{"formula": "a-InGaZnO₄ (cooling rate 270 K/ps)", "case": "O atom (bonded to 2 In, 1 Ga and 1 Zn; 3.82 Å from the defect) at interstitial H (charge -1; as a hydroxyl; nearest metals Ga at 2.5 Å, Ga at 2.6 Å, Zn at 2.6 Å, In at 2.7 Å and Ga at 2.8 Å)", "xc": "r2SCAN", "remark": "such values missed their lab check; a learned potential made the glass; it may ionize in a larger cell; metals trap two of the electrons, and in HSE06 such forms are almost never as stable as charge +1; includes a lasting rearrangement of the glass", "electric quadrupole coupling constant C_Q of the O-17 nucleus [MHz]": -2.41, "η (EFG)": 0.51}